DFT results

| compound | symmetry | case | theory | result |
|---|---|---|---|---|
| monoclinic Au$_7$Ag$_5$ | C2/m | - | DFT (LDA) | density of states within about 0.4 eV of the Fermi level 0.269 states/eV per atom |
| Mg3Zn8Sn | P3m1 | neutral Zn vacancy (site 3 of 4), 36-atom cell | DFT-PBEsol | density of states within about 0.4 eV of the Fermi level 0.321 states/eV per atom |
| tetragonal Ni$_2$AuCu | I-4m2 | neutral V$_{\mathrm{Au}}$ defect, calculated in a cell of 32 atoms | DFT (r2SCAN) | density of states within about 0.4 eV of the Fermi level 0.873 states/eV per atom; spin polarisation near the Fermi level -61.98 %; net spin moment of the cell 10.01 μB; largest spin moment on one atom 0.769 μB |
| trigonal Y$_3$IrPtAgIn$_3$ | P3 | - | BEEF-vdW | density of states within about 0.4 eV of the Fermi level 0.570 states/eV per atom |